HSE06 on r2SCAN+rVV10 geometries run on w-Ga0.75Sc0.25N with mutually compensating cation and nitrogen vacancies (4.17% and 4.17% of the respective sublattices), stress-free, one quasi-random Ga34Sc12N46 cell, lowest unconstrained path found for polarization reversal in 48 formula units finished: calculated band gap (at the transition state) = 2.4 eV